Computed values

O at the Σ11 (113)[11̄0] STGB in fcc Cu, 1.18 solute atoms per nm² by DFT-r2SCAN (remark: this method missed its lab check) → most negative segregation energy among the sites, from the most stable site in bulk Cu (negative = attractive) -0.69 eV